diamond cubic Si (Fd-3m), Al on Si's site next to Ga on Si's site, in its lowest form at each charge / HSE06 hybrid DFT (remark: the pair may not be bound; a charge isn't stable at this strain) / ΔEf at +2% biaxial strain in the (001) plane, lowest-energy defect orientation, q = -2, EF = E_VBM: -479 meV